1. LiRhSe2 in R3m: r2SCAN ρ 5.61 g/cc, cohesive energy (E_coh) 3.85 eV atom⁻¹
2. Cs2VMoF6 in P-3m1: r2SCAN+U ρ 4.54 g/cc, energy relative to competing phases 261 meV/atom
3. CsTaAs2 in C2/c: r2SCAN+rVV10 ρ 5.37 g/cc, energy relative to competing phases 256 meV/atom, cohesive energy (E_coh) 4.19 eV atom⁻¹, electronic DOS g(EF) 0.00 per eV per atom
4. NiCr2TiO6 in R3: r2SCAN+U ρ 5.14 g/cc, energy relative to competing phases 16 meV/atom
5. Cu3Co3O8 in P-4m2: r2SCAN+U ρ 6.08 g/cc, energy relative to competing phases 32 meV/atom, electronic DOS g(EF) 0.12 per eV per atom
6. thortveitite-type manganous pyrophosphate in C2/m: r2SCAN+rVV10 ρ 3.78 g/cc, cohesive energy (E_coh) 5.47 eV atom⁻¹ [measured: density = 3.71 g/cm³ (monoclinic, 298 K)]
7. Fe2OBr4 in C2/m: r2SCAN+U+rVV10 ρ 3.51 g/cc, energy relative to competing phases 133 meV/atom
8. NbRhSn in F-43m: r2SCAN+rVV10 ρ 8.97 g/cc, energy relative to competing phases -149 meV/atom, cohesive energy (E_coh) 5.89 eV atom⁻¹ [measured: density = 9.06 g/cm³ (AgAsMg type, powder, X-ray density)]
9. Ca2Hf5O12 in P1, spin-restricted: PBE ρ 7.98 g/cc, cohesive energy (E_coh) 7.24 eV atom⁻¹
10. K2LiFe3P4 in Ibam: r2SCAN+rVV10 ρ 3.16 g/cc, energy relative to competing phases 30 meV/atom, cohesive energy (E_coh) 3.74 eV atom⁻¹
11. body-centered cubic tellurium(VI) fluoride: r2SCAN ρ 3.00 g/cc, energy relative to competing phases 17 meV/atom, cohesive energy (E_coh) 3.25 eV atom⁻¹ [measured: density = 3.16 g/cm³ (cubic, 233 K, X-ray lattice constant)]
12. Ba2CuNbO6 in Fm-3m: r2SCAN ρ 6.68 g/cc, energy relative to competing phases 39 meV/atom, cohesive energy (E_coh) 5.68 eV atom⁻¹
13. LaBeCl5 in P-1: r2SCAN+rVV10 ρ 3.06 g/cc, cohesive energy (E_coh) 4.41 eV atom⁻¹
14. RbPt2S3 in R-3m: r2SCAN ρ 6.47 g/cc, energy relative to competing phases -66 meV/atom, cohesive energy (E_coh) 4.32 eV atom⁻¹
15. ordered Hg0.5Cd0.5Bi in P212121: r2SCAN ρ 9.34 g/cc, energy relative to competing phases 49 meV/atom, cohesive energy (E_coh) 1.48 eV atom⁻¹, electronic DOS g(EF) 0.042 per eV per atom
16. ScMg5Au4 in R-3m, spin-restricted: r2SCAN ρ 8.55 g/cc, cohesive energy (E_coh) 3.23 eV atom⁻¹, electronic DOS g(EF) 0.37 per eV per atom
17. CaLa2Cu2O6 in I4/mmm: r2SCAN ρ 6.12 g/cc, energy relative to competing phases 11 meV/atom, cohesive energy (E_coh) 5.71 eV atom⁻¹
18. diantimony trioxide in Ama2: PBE ρ 4.32 g/cc, energy relative to competing phases 6 meV/atom, cohesive energy (E_coh) 4.23 eV atom⁻¹ [measured: Sb2O3 (phase not stated): cohesive energy = 4.14 eV per atom (heats of formation); Sb2O3 (valentinite, orthorhombic, Pccn): density = 5.8292 g/cm³ (X-ray)]
19. BaRh4Ge4 in I4/m: r2SCAN ρ 8.21 g/cc, energy relative to competing phases 105 meV/atom, cohesive energy (E_coh) 4.97 eV atom⁻¹, electronic DOS g(EF) 0.35 per eV per atom
20. SrPtGe in P213: r2SCAN ρ 8.11 g/cc, cohesive energy (E_coh) 4.78 eV atom⁻¹, electronic DOS g(EF) 0.18 per eV per atom
21. LaRhC2 in Amm2: r2SCAN ρ 7.33 g/cc, cohesive energy (E_coh) 6.58 eV atom⁻¹, electronic DOS g(EF) 0.148 per eV per atom
22. Cs2NaInBr6 in Fm-3m: r2SCAN ρ 4.20 g/cc, energy relative to competing phases 1 meV/atom, cohesive energy (E_coh) 2.92 eV atom⁻¹
23. ordered Fe2Ga0.75Al0.25 in Imm2: r2SCAN ρ 7.57 g/cc, cohesive energy (E_coh) 4.23 eV atom⁻¹, electronic DOS g(EF) 0.464 per eV per atom
24. Zr(BH4)4 in P-43m: r2SCAN+rVV10 ρ 1.30 g/cc, energy relative to competing phases -19 meV/atom, cohesive energy (E_coh) 3.46 eV atom⁻¹ [measured: density = 1.11 g/cm³]